{"formula": "substitutional Si on the Al site at the Al3Sc(111)/Ru(0001) coincidence interface", "case": "substituting on the most open Al site, one solute atom per 0.87 nm², matched at 3:13 surface cells, rotated by 16.1°, Ru strained by 2.7% and 2.7%", "xc": "r²SCAN", "remark": "not checked against measurements; an idealized interface, with no sites tried inside the Ru", "impurity segregation energy with respect to a substitutional lattice site in bulk Al3Sc (negative if bound) [eV]": -0.16}
{"formula": "the gas-phase dissociative electron attachment e⁻ + AuBr3 → AuBr2 + Br⁻", "xc": "PBE0-D3(BJ)//ωB97X-D3(BJ)", "remark": "not checked against measurements", "Eth (thermochemical, 0 K) [eV]": -2.37}
{"formula": "alpha′-InAg3", "case": "J ∥ [100] on (001), single crystal, Fuchs-Sondheimer-type diffuse surfaces with p = 0", "xc": "r²SCAN + a Boltzmann size-effect model", "remark": "not checked against measurements; its bulk resistivity comes from a calculation that missed its lab check", "295 K resistivity of a 5 nm-thick film [uOhm cm]": 12.0, "295 K resistivity of a 10 nm-thick film [uOhm cm]": 9.12, "295 K resistivity of a 20 nm-thick film [uOhm cm]": 7.46}
{"formula": "Al(HSO4)(H2O)5²⁺ (aq)", "case": "octahedral, singlet, ligand bound by 1 sulfuryl O, protonated at sulfuryl O; ligand, in any protonation state: sulfate", "xc": "B3LYP-D4/C-PCM with no outer waters", "largest harmonic wavenumber [cm^-1]": 3798}
{"formula": "gas-phase dissociative ionization e⁻ + ZnCpMe → ZnMe⁺ + Cp + 2 e⁻", "xc": "ωB97M-V//ωB97X-D3(BJ)", "remark": "not checked against measurements", "Eth (thermochemical, 0 K) [eV]": 10.34}
{"formula": "Si-Si bond oxidation by H2O2 in water (silicon cluster model Si(SiH3)2(OH)-SiH3)", "case": "extra explicit H2O: 2, etchant: 1 M, path: alternative to the lowest found, mechanism: one-step oxidation", "xc": "LC-ωPBE-D3(BJ)/SMD//B3LYP-D4", "remark": "this method missed its lab check", "Gibbs free energy barrier at 25 °C (largest rise from the reactants or any preceding minimum) [kJ/mol]": 129.6}
{"formula": "beta-Si3N4", "case": "Mg_Si defect, charge -1, spin 1/2, about Cs symmetry, nucleus: Si with 4 N at 1.72 to 1.74 Å, 1.74 Å from the atom with the most spin, mean of 2 alike", "xc": "HSE", "remark": "the isotropic part lacks core polarization", "isotropic hyperfine constant a(²⁹Si) [MHz]": 28.5, "axial component b of the ²⁹Si hyperfine tensor (A∥ = a + 2b) [MHz]": 0.34}
{"formula": "single H atom inserted into amorphous W2N", "case": "mean of the per-cell values", "xc": "r²SCAN on a learned potential's geometries", "remark": "a learned potential made the glass; too high, as those sites weren't relaxed in DFT", "median energy of its other sites above the most stable [eV]": 1.23}
{"formula": "otherwise H-passivated Si(001)-(2×1) surface", "case": "band of the symmetric Ge-H stretch of GeH3 bonded to Ge (one mode per cell) at the reacting site after the step Ge2H6(g) → GeH3* + GeH3* (at neighbouring atoms of two dimers in one row (bare Si and bare Ge)), 2.4 nm² per periodic cell", "xc": "GGA-PBEsol", "remark": "the product may have lower forms", "harmonic vibrational wavenumber ν̃ [cm^-1]": 2057}
{"formula": "gas-phase reaction Te(OMe)2 → TeH(OMe) + HCHO", "xc": "transition-state theory on ωB97M-V//PBE0-D3(BJ)", "remark": "not checked against measurements", "log10 of the first-order rate coefficient at the high-pressure limit, in s⁻¹, at 200 °C": -8.8, "log10 of the first-order rate coefficient at the high-pressure limit, in s⁻¹, at 300 °C": -5.0, "log10 of the first-order rate coefficient at the high-pressure limit, in s⁻¹, at 400 °C": -2.2}
{"formula": "α-quartz SiO2", "case": "(O_i + O_i) complex, charge +1, spin 1/2, about C2 symmetry, nucleus: Si with 4 O at 1.60 to 1.64 Å, 2.75 Å from the atom with the most spin, mean of 2 alike", "xc": "PBEsol on HSE06 geometries", "remark": "the isotropic part lacks core polarization", "isotropic hyperfine constant a(²⁹Si) [MHz]": -0.25, "axial component b of the ²⁹Si hyperfine tensor (A∥ = a + 2b) [MHz]": -0.53}
{"formula": "uncovered (111) face of rhodium", "case": "C atom (bonded to O and 2 C, and to Rh of the surface; C-O 1.37 Å, C-C 1.47 to 1.52 Å, C-surface Rh 2.12 Å) of intact adsorbed hexafluoroacetylacetone (enol), at a coverage of 1.01/nm²", "xc": "r²SCAN on r²SCAN+rVV10 geometries", "C Bader charge (ground state) [e]": 0.60, "QTAIM charge of C in the presence of the core hole, including the hole's charge [e]": -0.44, "Bader electrons gained by the adsorbate upon core-hole creation (overestimates the charge transfer)": 0.88}
{"formula": "Si–O scission by HF2⁻(aq) at the Si(OH)2-O linkage of the ring cluster Si(OH)2O(SiH2O) representing strained SiO2", "case": "with 3 extra explicit water molecules and 1 M etchant, via an associative route", "xc": "LC-ωPBE-D3(BJ)/SMD//B3LYP-D4", "remark": "this method missed its lab check", "Gibbs free energy barrier at 25 °C (largest rise from the reactants or any preceding minimum) [kJ/mol]": 26.7, "base-10 logarithm of the per-bond Eyring rate in s⁻¹ at 25 °C and an etchant concentration of 1 mol L⁻¹": 8.1}
{"formula": "Sn-doped m-HfO2 (space group P21/c), 3.12 cat.% Sn, with uncompensated O vacancies at 1.56% of O sites", "case": "cell and ions relaxed to zero stress, single Hf31SnO63 SQS cell", "xc": "r²SCAN", "remark": "not checked against measurements", "min(apc, bpc, cpc) [Å]": 5.102, "intermediate pseudocubic lattice parameter [Å]": 5.188, "largest pseudocubic lattice parameter [Å]": 5.293}
{"formula": "amorphous indium gallium zinc oxide with an atomic ratio of In:Ga:Zn = 3:1:2", "case": "Ga atom (bonded to 4 O; 3.20 Å from the defect) at interstitial H (charge -1; as H on metal; nearest metals Zn at 1.7 Å, Ga at 1.8 Å, In at 2.6 Å, Ga at 3.2 Å and Zn at 3.2 Å)", "xc": "HSE06 on r²SCAN geometries", "remark": "such values missed their lab check; a learned potential made the glass; usually not the lowest form at this charge; the sign means little, as η is near 1", "NQCC C_Q for Ga-71 [MHz]": 7.8}
{"formula": "La_Al in a-Al2O3 between ruthenium electrodes with (0001) surfaces", "case": "mixed O/Ru site (3 O, 2 Ru), 2.8 Å from the electrode's outermost plane at interface 1, 10.5×10¹³ cm⁻²", "xc": "r²SCAN", "remark": "one site in one model; the defect moves or rebonds away from this site; includes another atom's leaving its site; another form of the defect shifts it differently; only its sign was checked against measurements", "ΔΦB,n (> 0 when the effective work function increases) [eV]": -0.01}
{"formula": "amorphous In-Ga-Zn oxide (In:Ga:Zn = 4:2:3)", "case": "In atom (with a share of the trapped electrons; neighbours O at 2.12, 2.24, 2.30, 2.47 and 2.52 Å; nearest metal In at 3.07 Å; 2.64 Å from the defect) at interstitial H (charge -1; as a hydroxyl; nearest metals In at 2.3 Å, Zn at 2.5 Å, In at 2.6 Å, Zn at 2.8 Å and In at 2.9 Å)", "xc": "LAK ΔSCF on r²SCAN geometries", "remark": "not checked against measurements; a learned potential made the glass; metals trap two of the electrons, and in HSE06 such forms are almost never as stable as charge +1; includes a lasting rearrangement of the glass; without the cell's charged background, about 0.2 eV higher per unit of positive charge", "ΔBE(In 3d) relative to the In mean in the defect-free film [eV]": -0.18}
{"formula": "amorphous Ga2O3", "case": "O atom (neighbours Ga at 1.82 Å (which has 4 O), Ga at 1.89 Å (4 O), Ga at 2.11 Å (5 O); 2.31 Å from the defect) at an O vacancy (charge +2; the missing O was bonded to 4 Ga; nearest metals Ga at 2.1 Å, Ga at 2.2 Å, Ga at 2.3 Å, Ga at 2.4 Å and Ga at 3.3 Å)", "xc": "LAK ΔSCF on r²SCAN geometries", "remark": "not checked against measurements; a learned potential made the glass; without the cell's charged background, about 0.2 eV higher per unit of positive charge", "ΔBE(O 1s) relative to the O mean in the defect-free film [eV]": 0.51}
{"formula": "amorphous indium gallium zinc oxide with an atomic ratio of In:Ga:Zn = 2:1:2", "case": "O atom (bonded to 2 In and 2 Zn; 3.27 Å from the defect) at an O vacancy holding two H (charge +2; as one H on metal and a hydroxyl; the missing O was bonded to 1 In, 1 Ga and 2 Zn; nearest metals Zn at 1.8 Å, Zn at 2.0 Å, Ga at 2.2 Å, In at 2.9 Å and Zn at 3.3 Å)", "xc": "HSE06 on r²SCAN geometries", "remark": "such values missed their lab check; a learned potential made the glass", "¹⁷O C_Q [MHz]": -3.00}
{"formula": "aqueous cleavage of the Si-O bond of Si(OH)3-OSO2OH (a cluster model of SiO2 in sulfuric acid) by water", "case": "alternative associative route rather than the lowest found, in neat water with 3 additional explicit waters", "xc": "LC-ωPBE-D3(BJ)/SMD//B3LYP-D4", "remark": "this method missed its lab check", "Gibbs free energy barrier at 25 °C (largest rise from the reactants or any preceding minimum) [kJ/mol]": 43.0}
{"formula": "a free-standing (112) film of 8 cation layers cut from tetragonal (P42/nmc) Hf0.5Zr0.5O2", "case": "indexed on a 3.6 × 3.6 × 5.2 Å cell, Hf and Zr in alternate planes, with 3 NH3 taken up on each face per 37 Å² cell", "xc": "LDA on r²SCAN+rVV10 geometries", "remark": "not checked against measurements", "total energy of the corresponding bulk phase relative to the bulk m-phase (P21/c) [meV per cation]": 84.7}
{"formula": "Sn-doped Si3Ge (P-4m2, 2.08% of Ge sites substituted, 2.5×10²⁰ cm⁻³)", "case": "ordered alloy, periodically repeated neutral dopants, lattice constants fixed at the undoped r2SCAN values, no SOC", "xc": "r²SCAN", "remark": "not checked against measurements", "conduction band velocity normalized to the undoped band's at the level one electron per dopant would reach (corrected for the dopant array's band folding)": 1, "Bloch spectral weight of the unfolded CB where EF would lie if each dopant donated one electron [%]": 100, "Sn character of the conduction band at the Fermi level corresponding to one electron per dopant [%]": 1.0, "contribution of the replaced host atom to the conduction band before doping, at the Fermi level for one electron per dopant [%]": 0.9}
{"formula": "gaseous Si(OMe)3(OEt)⁺", "case": "doublet, cation of: ethoxytrimethoxysilane", "xc": "ωB97X-D3(BJ)", "Si partial atomic charge (Hirshfeld) [e]": 0.62, "minimum Hirshfeld charge of any OMe ligand [e]": -0.04, "highest net Hirshfeld charge of any OCH3 ligand [e]": -0.03, "Hirshfeld charge of the OEt ligand [e]": 0.47, "Hirshfeld atomic spin population of silicon": 0.01, "lowest sum of Hirshfeld atomic spin populations over one methoxido ligand": 0.00}
{"formula": "Mo2N", "sg": "I41/amd", "case": "Mn_Mo defect", "xc": "PBEsol on r²SCAN geometries", "remark": "not checked against measurements; the host's order may not be its lowest; the perfect host can distort, which makes this less sure; may not be converged with the cell's size", "solution energy of Mn relative to bulk Mn and bulk Mo [eV]": 0.08}